amorphous Si3N4 with 4.3 NH2 and 4.3 NH per nm² versus amorphous SiO2 with 4.1 OH per nm², initial uptake of tetrakis(ethylmethylamido)hafnium with no inhibitor, precursor at 10 Pa by transition-state theory on optB88-vdW//r2SCAN+rVV10 (no better than guessing on published processes) (remark: r2SCAN+rVV10 missed its lab check on sticking probabilities; first steps on ideal surfaces, not a film's selectivity; one patch of a glass that a learned potential made; the slab has a lower form; this approach missed its lab check on selectivity; uptake on SiO2 may be too high) => log10 of the ratio of the uptake rate on Si$_{3}$N$_{4}$ to that on SiO$_{2}$ at 150 °C 0.0, log10 of the ratio of the uptake rate on Si$_{3}$N$_{4}$ to that on SiO$_{2}$ at 250 °C -0.3, log10 of the ratio of the uptake rate on Si$_{3}$N$_{4}$ to that on SiO$_{2}$ at 350 °C -1.3
the gas-phase dissociative electron attachment e⁻ + 1,2,4,5-C6H2F4 → C6H2F3⁻ (SMILES Fc1[c]cc(F)c(F)c1) + F, parent molecule: 1,2,4,5-tetrafluorobenzene by ωB97M-V//ωB97X-D3(BJ) (remark: not checked against measurements) => reaction threshold energy from thermochemistry at 0 K 3.16 eV